According to r2SCAN, CoPdPt in P3m1 has a density of 14.27 g/cc, a ΔE vs. competing phases of 50 meV atom⁻¹, a cohesive energy per atom of 4.89 eV per atom and a density of states at the Fermi energy of 0.86 per eV per atom.

According to r2SCAN+rVV10, GeAs2O7 in C2 has a magnetic moment of 0.00 μB per atom.

At the r2SCAN level, Zr4N5 in C2/m shows a formation enthalpy of -1.85 eV per atom.

At the r2SCAN level, a single copper impurity atom in ReIr in Pmma shows a solution energy of Cu of 0.81 eV, a Cu dissolution enthalpy under solute-saturated conditions of 0.81 eV, a V(cell with one Cu solute) − V(pristine cell) of -1.6 Å3 and an enthalpy of solution at saturation relative to that from the pure element of 0.00 eV.

According to r2SCAN, chalcopyrite LiGaTe2 in I-42d has a bulk modulus K of 30 GPa.

At the r2SCAN level, Re2Mn4Fe8Si4Bi5 in Cmmm shows a bulk modulus K of 71 GPa.

According to r2SCAN, Cr4C3 in Cmmm has a maximum atomic magnetic moment μ_max of 1.64 Bohr magnetons, a saturation magnetic polarisation Js of 0.00 T and a ferromagnetic stabilization energy relative to the lowest competing magnetic order of -124 meV per magnetic atom.

At the r2SCAN level, NaAg3Ge2O6 in P63/mcm shows a density of 6.70 g/cc, a ΔE vs. competing phases of 7 meV atom⁻¹ and a cohesive energy per atom of 4.13 eV per atom.

According to r2SCAN+rVV10, MgGaP12ON21 in P21/m has a formation enthalpy of -0.68 eV per atom.

At the PBEsol level, Sr2Th3Hf5N10 in C2/m shows a bulk modulus K of 203 GPa.

According to r2SCAN, SrIr2O6 in P-31m has a volume per atom of 14.1 A^3/atom.

According to G0W0@r2SCAN (with r2SCAN's spin-orbit coupling added), BeGeAs2 in Pna21 has a calculated spin-orbit-corrected G0W0 minimum direct gap of 1.58 eV and a calculated Eg,dir − Eg (G0W0+SOC) of 0.35 eV.

According to r2SCAN+rVV10, Cs2NdScS4 in P2/c (remark: 4f moments left out) has a magnetic moment of 0.00 μB per atom.

At the r2SCAN+rVV10 level, Nb5Tl2Te2 in I4/mmm shows a density of 9.18 g/cc, a ΔE vs. competing phases of 49 meV atom⁻¹, a cohesive energy per atom of 5.03 eV per atom and a density of states at the Fermi energy of 0.96 per eV per atom.

At the HSE06 level, Mg2PI in P-3m1 shows a magnetic moment of 0.00 μB per atom.

At the r2SCAN level, Cs3P7 in Cm shows a magnetic moment of 0.00 μB per atom.